r²SCAN+rVV10 gives a surface O atom (bonded to 2 Al; 1.9 Å below the adsorbate-free surface's top heavy atom) beside intact adsorbed InMe3 on Al2O3 (amorphous, 7.2 surface F per nm²) (coverage 0.90 per nm²) (remark: one small patch, and a learned potential made the glass; the surface is metastable, as it has a lower form; at best metastable, as a reacted form is lower; a bond of the surface opens) a min. O-Al bond distance of 1.70 Å and a largest bonded O–Al distance of 1.71 Å.